[GGA-PBE] Hg2AsCl (P3m1) (remark: doubtful): nearest-neighbor distance averaged over all atoms = 2.672 Å
[GGA-PBEsol] SiGe (R-3m), +1.5% (0001) biaxial strain, out-of-plane dimension fixed: nearest-neighbor distance averaged over all atoms = 2.418 Å, minimum first-shell distance around Ge = 2.419 Å, maximum distance from Ge to its first-shell neighbors = 2.454 Å
[GGA-PBEsol] CaCdO2 (Pmma), at the lattice parameters of CaPbO2: nearest-neighbor distance averaged over all atoms = 2.416 Å, avg. NN distance at the Cd site (5 neighbors) = 2.444 Å
[GGA-PBE] cubic SrHfO3 (Pm-3m), +1.6% uniaxial strain along [110], other dimensions held: nearest-neighbor distance averaged over all atoms = 2.247 Å, minimum first-shell distance around O = 2.069 Å, maximum distance from O to its first-shell neighbors = 2.086 Å
[GGA-PBE] tungsten trioxide (Im-3), sheared by +5.4% between the [001] and [110] axes: nearest-neighbor distance averaged over all atoms = 1.917 Å, minimum first-shell distance around O = 1.917 Å, maximum distance from O to its first-shell neighbors = 1.919 Å
[GGA-PBEsol] Hf2Zr4Ni3Pt3Ge6 (P-4m2), +2.25% shear strain between [100] and [001]: nearest-neighbor distance averaged over all atoms = 2.559 Å, minimum first-shell distance around Pt = 2.594 Å, maximum distance from Pt to its first-shell neighbors = 2.662 Å
[GGA-PBE] Hf2Zr2NbN5 (R3m), -4.5% biaxial strain in the (0001) plane, other dimensions held: nearest-neighbor distance averaged over all atoms = 2.192 Å, minimum first-shell distance around N = 2.173 Å, maximum distance from N to its first-shell neighbors = 2.238 Å
[GGA-PBE] PbZnSeTe (R3m), at the lattice parameters of PbSnSeTe: nearest-neighbor distance averaged over all atoms = 2.808 Å, avg. NN distance at the Zn site (6 neighbors) = 3.121 Å
[GGA-PBEsol] indium monotelluride (I4/mcm), +3% (001) biaxial strain, out-of-plane dimension fixed: nearest-neighbor distance averaged over all atoms = 3.007 Å, minimum first-shell distance around Te = 2.835 Å, maximum distance from Te to its first-shell neighbors = 2.835 Å
[r²SCAN] TaRu2Al (P4/mmm), sheared by +2.25% between the [100] and [001] axes: nearest-neighbor distance averaged over all atoms = 2.638 Å, minimum first-shell distance around Ta = 2.663 Å, maximum distance from Ta to its first-shell neighbors = 2.700 Å
[GGA-PBEsol] kagome iron germanide, sheared by +2.4% between the [0001] and [1-100] axes: nearest-neighbor distance averaged over all atoms = 2.424 Å, minimum first-shell distance around Fe = 2.414 Å, maximum distance from Fe to its first-shell neighbors = 2.469 Å
[GGA-PBEsol] FeNiB2 (Amm2), +1% (001) biaxial strain, out-of-plane dimension fixed: nearest-neighbor distance averaged over all atoms = 1.958 Å, minimum first-shell distance around Fe = 2.093 Å, maximum distance from Fe to its first-shell neighbors = 2.148 Å
[GGA-PBE] PtSnS4, free-standing 2D crystal: nearest-neighbor distance averaged over all atoms = 2.437 Å, thickness d from the bottommost to the topmost atom = 2.810 Å, lattice parameter a = 3.638 Å, length of lattice vector b = 6.286 Å, avg. NN distance at the Pt site (6 neighbors) = 2.410 Å
[GGA-PBEsol] CaZrTa2O8 (C2), -1.5% (100) biaxial strain, out-of-plane dimension fixed: nearest-neighbor distance averaged over all atoms = 1.952 Å, minimum first-shell distance around Zr = 2.132 Å, maximum distance from Zr to its first-shell neighbors = 2.340 Å
[GGA-PBE] Cd2AlIn3O8 (R-3m), +3.6% (0001) biaxial strain, out-of-plane dimension fixed: nearest-neighbor distance averaged over all atoms = 2.125 Å, minimum first-shell distance around O = 2.039 Å, maximum distance from O to its first-shell neighbors = 2.333 Å
[GGA-PBEsol] RbCl (Fm-3m), on the lattice of KCl: nearest-neighbor distance averaged over all atoms = 3.124 Å, avg. NN distance at the Rb site (6 neighbors) = 3.124 Å